Simulation summary

Si0.6Al0.4O1.54N0.17/GaN interface by dielectric-dependent PBE0 (remark: a learned potential made the glass) → calculated insulator gap 7.86 eV
rhombohedral KNdTe2 (0001) on top of rhombohedral KErTe2 (0001), lattice match 3 by r2SCAN+rVV10 → work of separation 1.06 J/m², shortest distance across 3.47 Å, interface dipole -0.0231 eV
hexagonal Ti (0001) on top of orthorhombic Sb2S3 (101) by r2SCAN+rVV10 → shortest distance across 2.33 Å, interface dipole -0.553 eV
R-3c AlF3(01-12) on Cmc21 Si2N2O(110) by r2SCAN+rVV10 → work of separation 1.44 J/m², shortest distance across 1.74 Å, interface dipole 1.75 eV
tetragonal CuAlS2 (110)/cubic GaP (110) interface by r2SCAN+rVV10 with HSE06 band edges → valence offset (film less substrate) -0.603 eV, conduction offset (film less substrate) 0.320 eV
cubic BaS (100)/orthorhombic Rb2ZnCl4 (001) interface by r2SCAN+rVV10 with HSE06 band edges → valence offset (film less substrate) 2.65 eV, conduction offset (film less substrate) -0.245 eV
tetragonal Ti5Se4 (110) on top of cubic MgSe (100) by r2SCAN+rVV10 (remark: this method failed a lab check: work of separation) → work of separation 0.458 J/m²
cubic NaCl (100)/monoclinic SrNb2O6 (011) interface by r2SCAN+rVV10 with HSE06 band edges → valence offset (film less substrate) 0.0111 eV, conduction offset (film less substrate) 2.19 eV
Fm-3m Pt(100) on F-43m InAs(100) by r2SCAN+rVV10 → shortest distance across 2.41 Å, interface dipole 0.241 eV
AlO_x-inserted amorphous SiO2/HfO2 by DFT-r2SCAN (remark: a learned potential made the glass) → threshold shift 0.183 V, added thickness 1.96 Å, energy per cation from its crystalline oxide 0.407 eV
P4/mbm Nb3Si2(100) on Fm-3m SrS(100) by r2SCAN+rVV10 → shortest distance across 2.58 Å, interface dipole 1.43 eV
face-centered cubic Pt (111) on top of cubic Rb2TeCl6 (111) by r2SCAN+rVV10 (remark: this method failed a lab check: work of separation) → work of separation 0.506 J/m²